Simulation summary

## uncovered (0001) face of ruthenium, Cl atom (in Cl3Ti; bonded to Ti, and to Ru of the surface; one of 2 alike) of the adsorbed product of the step TiCl4 → TiCl3* + Cl*, surface coverage 0.99 nm⁻²
r²SCAN ΔSCF on r²SCAN+rVV10 geometries results
remark: not checked against measurements; the product may have lower forms
Cl 2p3/2 XPS chemical shift referenced to Cl bonded to Ti in the free TiCl4 molecule after addition of the adsorbate-free surface's work function: -2.25 eV
Cl 2p3/2 BE shift, initial-state part (adsorbate-free surface WF added, reference: Cl bonded to Ti in gas-phase TiCl4): 0.16 eV
final-state contribution to the Cl 2p3/2 core-level shift relative to Cl bonded to Ti in gas-phase TiCl4, with the work function of the adsorbate-free surface added: -2.41 eV

## perovskite YScO3, stress-free, space group Pnma, pseudocubic axes a ≤ b ≤ c, single domain at 0 K and fixed strain
r²SCAN+rVV10 with its own Born charges and ε∞ results
static dielectric tensor component ε_aa: 21.8
static permittivity in the b direction: 21.8
static ε_r along c: 32.0

## amorphous TiO2 with 4.1×10¹⁴ OH/cm², tris(acetylacetonato)ruthenium adsorbed, lateral cell area: 1.46 nm²
HSE06-D3(BJ)//r²SCAN+rVV10 results
remark: not checked against measurements; a lower, reacted state exists; one patch of a glass that a learned potential made
energy change on adsorption of the intact molecule (negative if bound): -1.70 eV

## wurtzite Al0.75Sc0.25N with 8.33% Y on the cation sublattice, (0001) film, equibiaxial strain -3%, one SQS realization, cell contents Al32Sc12Y4N48
r²SCAN+rVV10 results
remark: not checked against measurements
lattice parameter a: 3.185 angstrom
c-axis lattice parameter: 5.194 angstrom